Calculated properties

We ran the study of a defect (r2SCAN, against HSE06's band edges) on Mg in an interstitial position (Mgᵢ) in ordered Cu₂Hg₀.₆Zn₀.₄SnS₄ in No. 5 and found that its ΔH_f of the defect at E_F = E_VBM + E_g/2 in its most favorable growth limit is 2.29 eV and its ΔE_f of the interstitial (E_F at mid-gap, μ of the pure element) is -0.80 eV.